Pd5Mg2Sb (Pbam, No. 55) | r²SCAN | unscreened plasma energy of free electrons 3.63 eV | least unscreened plasma energy over polarisations 3.26 eV | plasmonic quality −ε1/ε2 at 633 nm 0.38 | sunlight absorbed by an opaque piece 37 % | daylight through a 10 nm film 24 % | width of hyperbolic range 0.00 eV